Computed values

Formula	Case	Method	Remark	Result
a 5-atom W cluster on Cu(100)	lowest flat-lying form	r2SCAN+rVV10	-	minimum intra-cluster W-W bond length 2.31 Å; distance to the nearest surface Cu atom 2.48 Å; net Bader charge of the cluster 0.84 e; μ_spin(cluster), Hirshfeld 2.0 Bohr magnetons; energy to detach the cluster from the support with its shape held frozen (positive if bound) 13.45 eV
aqueous process yielding the trigonal-bipyramidal anion [SiF5]⁻ from the octahedral anion [SiF5(H2O)]⁻ (singlet reactant and product)	stoichiometry completed with H₂O(l)	ωB97M-V/SMD//B3LYP-D4 with no outer waters	not checked against measurements	standard free energy change ΔG° at 25 °C -6.5 kJ/mol
gas-phase reaction GaEt3(PH3) → GaEt3 + PH3	-	a collision-limit estimate on r2SCAN-D4//PBE0-D3(BJ)	not checked against measurements	log10 of the upper limit to the high-pressure-limit rate constant (s⁻¹) at 200 °C 13.0
bare Ru(0001)	C atom (in C12H13Ru; bonded to H and 2 C, and to 2 Ru of the surface; one of 2 alike) of reacted (benzene)(1,3-cyclohexadiene)ruthenium (split into C12H13Ru (on Ru) and H (on Ru)), coverage 0.99 per nm²	r2SCAN ΔSCF on r2SCAN+rVV10 geometries	its lab check passed, but had no case like this; other products may be lower	C 1s core-electron binding energy (CEBE) from EF on a scale anchored to one measured line 284.69 eV
single interstitial Cu atom in a-Zn2SiO4	charge +2, Fermi level at the gap centre, ⟨lowest-energy site⟩ averaged over the simulation cells	DD-PBE0 on r2SCAN geometries	not checked against measurements; a learned potential made the glass	solution energy relative to an isolated Cu atom -3.46 eV
H interstitial at the a-SiO2/a-InGaZnO4 interface, structural model 2	host a-InGaZnO4, depth from interface 2: 3.5 Å, bonded neighbors: 1 O at q = +1, 1 Ga and 1 In at q = -1, Fermi level: VBM of a-InGaZnO4, reservoir: H2 molecules	HSE06	one site in one model; not converged with the cell's size; not checked against measurements	E_f (q = -1) 3.80 eV
gas-phase dissociative ionization e⁻ + FeCpH(CO)2 → FeCp(CO)2⁺ + H + 2 e⁻	-	PBE0-D3(BJ)//ωB97X-D3(BJ)	not checked against measurements	thermochemical threshold Eth(0 K) 9.47 eV
a-In–Ga–Zn–O with cation ratio In:Ga:Zn = 1:1:4	Zn atom (bonded to 4 O and 2 H; to 4 O without the defect; 1.79 Å from the defect) at an O vacancy holding two H (charge 0; as two H on metals; the missing O was bonded to 2 Ga and 1 Zn; nearest metals Zn at 1.9 Å, Ga at 1.9 Å, Ga at 2.1 Å, Ga at 3.0 Å and Ga at 3.1 Å)	LAK on r2SCAN geometries	such values missed their lab check; a learned potential made the glass; includes a lasting rearrangement of the glass	⁶⁷Zn NQCC (C_Q) 11.2 MHz
the gas-phase dissociation NbF2Cl3⁻ → NbF2Cl2⁻ + Cl	-	ωB97M-V//ωB97X-D3(BJ)	not checked against measurements; a ground state's spin is unsure	ΔE of dissociation at 0 K 4.34 eV
splitting of MoO(OH)* into MoO* and OH* on the Mo3Si(110) surface with silicon as the outermost layer	-	optB88-vdW//rev-vdW-DF2	the same calculation in rev-vdW-DF2 missed its lab check	activation barrier relative to the adsorbed reactant 0.83 eV
the reaction AlH2(acac)* → AlH(acac)* + H* on Al-terminated θ-CuAl2(001)	acac: acetylacetonate	r2SCAN+rVV10//rev-vdW-DF2	the same calculation in rev-vdW-DF2 missed its lab check; the surface itself rearranges	activation barrier relative to the adsorbed reactant 0.83 eV
isolated system of one neutral fluorine atom and one neutral thallium atom	lowest-energy electronic solution found, head-on encounter, energy as ECM	scalar-relativistic CCSD(T)	not checked against measurements; lacks spin-orbit coupling, which matters here	minimum approach distance at an energy of 1 eV 1.543 Å; minimum approach distance at an energy of 3 eV 1.494 Å; minimum approach distance at an energy of 10 eV 1.380 Å; minimum approach distance at an energy of 30 eV 1.211 Å; minimum approach distance at an energy of 100 eV 0.970 Å
Al(CH3)3 adsorbate on the aluminum-terminated (100) face of RuAl already covered by 14.9 additional aluminum atoms per square nanometer	supercell area of 1.07 nm²	RPBE//rev-vdW-DF2	the same calculation in rev-vdW-DF2 missed its lab check on clean surfaces; an adsorbed state may be short-lived; the layer is metastable	adsorption energy (negative values indicate binding) 0.08 eV
O-covered Ir(111) (0.25 ML, fcc sites, 2×2)	Si atom (in SiH; bonded to H, and to O and 3 Ir of the surface; one of 2 alike) of reacted Si2H6 (split into HOSi (with O from the slab, on Ir), 4 × H (on Ir) and SiH (on Ir and O)), coverage 0.98 × 10¹⁴ cm⁻²	RPBE ΔSCF on r2SCAN+rVV10 geometries	its lab check passed, but had no case like this; other products may be lower	Si 2p3/2 core-electron binding energy (CEBE) from EF on a scale anchored to one measured line 100.59 eV
isolated system of one neutral argon atom and one neutral tellurium atom	most stable electronic state found, E = 0 for the dissociated atoms	scalar-relativistic r2SCAN	not checked against measurements	interaction energy ΔE_int at 1.2 Å 80.39 eV; interaction energy ΔE_int at 1.3 Å 54.80 eV; interaction energy ΔE_int at 1.4 Å 37.10 eV; interaction energy ΔE_int at 1.5 Å 25.05 eV; interaction energy ΔE_int at 1.6 Å 16.93 eV; interaction energy ΔE_int at 1.8 Å 7.848 eV
SiO2 (amorphous, dried, strained and exposed Si, free OH: 1.4/nm²)	Zr atom (in C9H17N2Zr; bonded to 2 N and 5 C, and to O of the surface) of reacted ZrCp(NMe2)3 (split into C9H17N2Zr (on O) and C2H6N (on Si)), coverage 0.69 × 10¹⁴ cm⁻²	r2SCAN ΔSCF on r2SCAN+rVV10 geometries	not checked against measurements; one small patch, and a learned potential made the glass; the surface is metastable, as it has a lower form; other products may be lower; less sure for a transition metal in a compound	core-level Zr 3d5/2 binding-energy shift (relative to Zr bonded to 3 N and 5 C in gaseous ZrCp(NMe2)3) 0.59 eV; initial-state part of the Zr 3d5/2 shift (relative to Zr bonded to 3 N and 5 C in gaseous ZrCp(NMe2)3) 1.02 eV; final-state (screening) part of the Zr 3d5/2 shift (relative to Zr bonded to 3 N and 5 C in gaseous ZrCp(NMe2)3) -0.43 eV